Calculated properties

Crystal & Symmetry & Method & Volume [Å³ per atom] \\
\hline
NaReN₂F & P4/mmm & PBEsol & 12.2 \\
HfTi₂In₂C₂ & R3̄m & r²SCAN & 15.7 \\